Simulation summary

r²SCAN+rVV10 predicts that TlCuRhCl₆ (space group No. 5) has a heat of formation of -0.91 eV atom⁻¹.

r²SCAN gives MnZn6 (space group Fm-3m) a L* of 85, a CIELAB a* of 0.00, a b* of 1 and a CIELAB chroma of 1.